A neutral Hf vacancy (V_Hf) (8-fold site) in SnHf2SiO8 (space group I-4m2) (supercell size: 24 atoms, reference: pure elements) was studied in optB88-vdW, where its formation energy equals 18.36 eV. a Ga2PdLi(110) slab (space group Fm-3m) (8.8 Å thick layer) was studied in GGA-PBE, where its theoretical energy gap equals 0.00 eV. Within PET-MAD-S 1.6 (machine-learned potential), P on the Ge site (P_Ge) in Sn7Ge (space group P-43m) (1-in-4 replacement) is found to have an energy of substitution of 0.24 eV. Within GW (G0W0 from PBE), MoW3S4Te3Se (space group Pm) is found to have a theoretical energy gap of 1.01 eV. TiZnAs2S8 (space group C2) was studied in HSE, where its theoretical minimum direct band gap equals 1.273 eV. Within vdW-DF-C09, Hg on the Al site (Hg_Al) (next to 3 Ag, 6 Al and 3 Cu) in Al2Cu2Ag (space group R3m) (1-in-14 replacement) (remark: doubtful: it includes the strain energy of another functional's geometry) is found to have an energy of substitution of -0.15 eV. In2GaAlP4 (space group Cm) was studied in HSE, where its theoretical widest gap in the density of states around EF equals 2.064 eV and its theoretical E_gap (HOMO-LUMO) equals 2.064 eV. Experimentally, Al0.25Ga0.25In0.5P (alloy, F-43m) has a band gap of 2.25 eV (disordered alloy, at direct-indirect crossover composition). Within optB88-vdW, a ZrSiC2(11-20) slab (space group R3m) (8.2 Å thick layer) is found to have a valence band maximum below the vacuum level of 3.67 eV. Within MACE-MPA-0+D3(BJ) (machine-learned potential), a two-dimensional structure of HfSSe (space group P3m1) (N = 2 layers) is found to have a cleavage energy of 0.43 J m⁻². A two-dimensional structure of Ga3InSe4 (space group P21/m) (1 ML) was studied in PET-OMAD-S+D3(BJ) (machine-learned potential), where its formation energy equals -0.39 eV per atom. Within r²SCAN, Al substituting for Sn in CoSn2 (space group I4/mcm) (1 in 16) is found to have a near-Fermi-level density of states (DOS, window half-width ≈ 0.4 eV) of 0.497 states/eV per atom. A two-dimensional structure of Zn2PBr (space group R3m) (N = 4 layers) was studied in PBE+D3(BJ), where its mean NN distance equals 2.363 Å, its geometric thickness (center to center of the outermost atoms) equals 24.02 Å and its average layer spacing d_avg equals 6.793 Å. Within PET-OMAD-S (machine-learned potential), the (001) surface of TiNbN2 (space group I41/amd) (10.7 Å film) is found to have a surface formation energy of 1.05 J m⁻². Within GGA-PBEsol, a neutral Ag-on-As antisite (Ag_As) (next to 3 Ag) in AgPtSr2As2 (space group P-6m2) (supercell size: 24 atoms) (remark: doubtful: the average over energy may be far from the value at the Fermi level itself, and can even change the other way) is found to have a near-Fermi-level density of states (DOS, window half-width ≈ 0.4 eV) of 0.289 states/eV per atom. Within GGA-PBEsol, a fluorite-type SrF2(111) slab (6.6 Å thick layer) is found to have a mean NN distance of 2.466 Å, a slab thickness between the outermost nuclei of 4.927 Å and a min. internuclear distance of 2.454 Å. Al3Ru2 (space group I4/mmm) was studied in PET-OMat-S (machine-learned potential), where its formation energy equals -0.68 eV per atom.